Calculated properties

crystal	symmetry	method	volume [A^3/atom]
ScHfIrPtSb2	R3m, #160	r2SCAN+rVV10	21
Na2TlW2Mo2O12	Cm, #8	r²SCAN	15
K2Na2LiIn5O10	R-3m, #166	r²SCAN	13
ThB2C	Pmma, #51	r2SCAN+rVV10	12